First-principles data

low-density amorphous InGaZnO4 (5.53 g/cm³), In atom (bonded to 5 O at 2.01 to 2.22 Å), defect-free, quenched sample 4; LAK on r2SCAN geometries (remark: such values missed their lab check, which had only other elements; a learned potential made the glass; the sign means little, as η is near 1); nuclear quadrupole interaction constant C_Q(¹¹⁵In): -265 MHz